{"compound": "4H-silicon carbide", "system": "Mg_Si-Sc_Si, 4H phase, net charge -1, total spin 1, silicon h site and silicon k site, approximate point group C1", "method": "PBEsol on HSE06 geometries", "remark": "such values missed their lab check; the ground state is unsure; not corrected for spin contamination", "zero-field splitting D (spin-spin part only) [MHz]": -966, "size of the zero-field splitting E (spin-spin part only) [MHz]": 161}
{"compound": "sapphire (aluminum oxide)", "system": "C_O-Zn_Al, spin-1 center in the -1 charge state, symmetry close to C1", "method": "r²SCAN on HSE06 geometries", "remark": "such values missed their lab check; not corrected for spin contamination", "zero-field splitting D (spin-spin part only) [MHz]": 20918, "size of the zero-field splitting E (spin-spin part only) [MHz]": 244}
{"compound": "C (carbon)", "space_group": "Fd-3m, cubic", "system": "Cd_C, spin-3/2 center with charge +1 and near-Td symmetry", "method": "r²SCAN on HSE06 geometries", "remark": "such values missed their lab check; not corrected for spin contamination; values under 150 MHz may be the supercell's", "zero-field splitting D (spin-spin part only) [MHz]": 0.00, "size of the zero-field splitting E (spin-spin part only) [MHz]": 0.00}